Computed values

Si2C (I-4m2) was studied in DFT (r2SCAN), where its lattice constant a equals 3.302 Å, its lattice constant c equals 14.36 Å, its density equals 2.893 g/cm³ and its mean distance to the nearest neighbour equals 1.996 Å.
orthorhombic TiTaNi2Al4 (Pmm2, orthorhombic) (uniaxially strained by -2% along [001]) was studied in DFT (r2SCAN), where its lattice constant a equals 2.929 Å, its lattice constant b equals 4.362 Å, its lattice constant c equals 8.893 Å, its density equals 6.637 g/cm³, its mean distance to the nearest neighbour equals 2.534 Å and its shortest distance from Ni to its first shell of neighbours equals 2.420 Å.
Within DFT (r2SCAN), orthorhombic Ca2Y2AgAuTe6 (Amm2, orthorhombic) (biaxially strained by -2% in the (001) plane) is found to have a lattice constant a of 11.20 Å, a lattice constant b of 4.217 Å, a lattice constant c of 14.72 Å, a density of 6.346 g/cm³, a mean distance to the nearest neighbour of 2.897 Å and a shortest distance from Te to its first shell of neighbours of 2.740 Å.
Within DFT (r2SCAN), rhombohedral CdInPS (R3m, rhombohedral) is found to have a lattice constant a of 4.164 Å, a lattice constant c of 20.47 Å, a density of 4.704 g/cm³ and a mean distance to the nearest neighbour of 2.536 Å.